First-principles data

TaNb2VO10 in Pm, #6 by rSCAN => average electron effective mass 1.99 mₑ